| Compound | Symmetry | System | Functional | Remark | Magnetic moment [μB per atom] |
|---|---|---|---|---|---|
| tetragonal AuFeY2 | #123 | ε_biax = +1.5% in the (001) plane, all other strains zero | PBEsol | doubtful | 0.3 |
| Ca3IrO6 | Fm-3m | - | TPSS | - | 0.2 |
| monoclinic Ag2Sb2MnSe6 | #12 | - | PBEsol | - | 0.3 |
| La2NiVO6 | R-3 | - | HSEsol | not the ground state | 0.3 |